{"compound": "amorphous SiO0.24N1.173", "method": "r²SCAN+rVV10", "remark": "a learned potential made the glass", "constant-volume specific heat (harmonic approximation, 100 K) [kJ/(kg K)]": 0.162, "constant-volume specific heat (harmonic approximation, 150 K) [kJ/(kg K)]": 0.312, "constant-volume specific heat (harmonic approximation, 200 K) [kJ/(kg K)]": 0.454, "constant-volume specific heat (harmonic approximation, 250 K) [kJ/(kg K)]": 0.579, "constant-volume specific heat (harmonic approximation, 300 K) [kJ/(kg K)]": 0.686, "constant-volume specific heat (harmonic approximation, 400 K) [kJ/(kg K)]": 0.848}